Bis(acetylacetonato)dioxomolybdenum adsorbed on a full inhibitor layer of butanethiol (bound by BuSH → C4H9S* + ½ H2; 6.1 per nm²) on bare (110) face of tungsten (1.48 nm² cell) was studied in transition-state theory on optB88-vdW//r2SCAN+rVV10 (remark: not checked against measurements; with estimated vibrations), where its Arrhenius parameter E<sub>a</sub> of molecular desorption at 250 °C equals 0.78 eV, its decadic logarithm of the molecular desorption rate constant in s⁻¹ at 150 °C equals 9.3, its decadic logarithm of the molecular desorption rate constant in s⁻¹ at 250 °C equals 11.1 and its decadic logarithm of the molecular desorption rate constant in s⁻¹ at 350 °C equals 12.3.

Tricarbonyl(trimethylenemethane)ruthenium adsorbed on a full inhibitor layer of aniline (bound by aniline → C6H6N* + ½ H2; 4.0 per nm²), less one molecule per cell, on (2×2)-O/Ru(0001) with 1/4 ML of O at hcp sites (1.76 nm² cell) was studied in transition-state theory on r2SCAN+rVV10 (remark: not checked against measurements; with estimated vibrations), where its Arrhenius parameter E<sub>a</sub> of molecular desorption at 250 °C equals 0.92 eV, its log10 of the prefactor of molecular desorption in s⁻¹ at 250 °C equals 17.6, its decadic logarithm of the molecular desorption rate constant in s⁻¹ at 150 °C equals 6.6, its decadic logarithm of the molecular desorption rate constant in s⁻¹ at 250 °C equals 8.7 and its decadic logarithm of the molecular desorption rate constant in s⁻¹ at 350 °C equals 10.1.

The initial uptake of MoO2Cl2 with no inhibitor on bare NiSi(010), in the setting Pnma, whose b is the shortest axis versus amorphous HfO2 with 6.7 OH per nm² (precursor at 10 Pa) was studied in transition-state theory on r2SCAN+rVV10 (no better than guessing on published processes) (remark: this method missed its lab check on sticking probabilities; first steps on ideal surfaces, not a film's selectivity; one patch of a glass that a learned potential made; the slab has a lower form; this approach missed its lab check on selectivity; uptake on NiSi(010) may be too high), where its log₁₀ of the uptake selectivity ratio, NiSi(010) over HfO<sub>2</sub>, at 250 °C equals 0.0, its log₁₀ of the uptake selectivity ratio, NiSi(010) over HfO<sub>2</sub>, at 400 °C equals 0.0 and its log₁₀ of the uptake selectivity ratio, NiSi(010) over HfO<sub>2</sub>, at 550 °C equals 0.0.

Within transition-state theory on rev-vdW-DF2//r2SCAN+rVV10, Si3H8 adsorbed on a-HfO<sub>2</sub> slab with 6.7 surface OH per nm² (1.19 nm² cell, gas at 10 Pa) (remark: not checked against measurements; one patch of a glass that a learned potential made) is found to have a log10 of the equilibrium site occupancy (fraction of sites) by the intact molecule at 250 °C, neglecting reactions of -7.5.